Calculated properties

Compound & Space group & Case & Method & Result \\
\hline
InP & - & (110) film, thickness ≈ 10 Å & GGA-PBEsol & cell length a 4.157 angstrom; unit-cell parameter b 5.878 angstrom; average nearest-neighbor distance 2.528 angstrom; thickness d from the bottommost to the topmost atom 8.763 angstrom \\
Sn$_2$Si$_4$CGe$_5$ & R3, no. 146 & Sb replacing Sn (Sb$_\text{Sn}$) (next to 4 Ge), x_Sb = 25% & r2SCAN meta-GGA & cell length a 6.722 angstrom; lattice constant c 19.54 angstrom; ⟨d$_{NN}$⟩ (dopant site, 4-fold coordination) 2.564 angstrom; relative change in mean atomic volume 0.394 % \\
BaHf$_2$O$_5$ & C2/m, no. 12 & P replacing O (P$_\text{O}$) (site 5 of 8), site fraction 1/30 & r2SCAN meta-GGA & cell length a 18.34 angstrom; unit-cell parameter b 4.099 angstrom; lattice constant c 9.927 angstrom; avg. dopant–NN distance 2.468 angstrom; relative change in mean atomic volume 1.812 % \\
TiNi$_8$ & I4/mmm, no. 139 & - & GGA-PBEsol & cell length a 7.426 angstrom; lattice constant c 3.505 angstrom; volumetric mass density 8.890 g cm⁻³; average nearest-neighbor distance 2.452 angstrom; mean nearest-neighbour (NN) distance of nickel for a coordination number of 12 2.475 angstrom \\
TiS$_3$ & P2$_1$/m, no. 11 & Sr replacing Ti (Sr$_\text{Ti}$), site fraction 1/8 & r²SCAN+D3(BJ) & cell length a 5.006 angstrom; unit-cell parameter b 3.487 angstrom; lattice constant c 9.080 angstrom; ⟨d$_{NN}$⟩ (dopant site, 8-fold coordination) 2.948 angstrom; relative change in mean atomic volume 7.019 % \\
Ag$_7$In$_2$Ga$_2$Sn & Cmmm, no. 65 & Cd replacing Ag (Cd$_\text{Ag}$) (next to 8 Ag and 4 Sn), site fraction 1/14 & r2SCAN meta-GGA & cell length a 5.815 angstrom; unit-cell parameter b 6.215 angstrom; lattice constant c 13.04 angstrom; ⟨d$_{NN}$⟩ (dopant site, 12-fold coordination) 3.031 angstrom; relative change in mean atomic volume 0.989 % \\
Ru$_2$Ir$_2$Co & R3m, no. 160 & - & GGA-PBEsol & cell length a 2.663 angstrom; lattice constant c 32.11 angstrom; volumetric mass density 16.30 g cm⁻³; average nearest-neighbor distance 2.601 angstrom; closest atom–atom distance 2.543 angstrom \\
TiVCoAl & F$\bar{4}$3m, no. 216 & - & r2SCAN meta-GGA & cell length a 6.008 angstrom; volumetric mass density 5.658 g cm⁻³; average nearest-neighbor distance 2.602 angstrom; closest atom–atom distance 2.602 angstrom \\